Simulation summary

According to PET-OMAD-S (machine-learned potential), Pb₃CdS₂Te₂ (space group Pm) has a G_H of 21.95 GPa, a Young's modulus (Voigt–Reuss–Hill average) of 56.88 GPa and a Poisson's ratio (Hill) of 0.296.
According to r2SCAN, Ta_Si (site 3 of 4) in HfSi₂C₃ (space group P3m1) (site fraction 1/16) has a net spin magnetization integrated over the cell of 1 μB.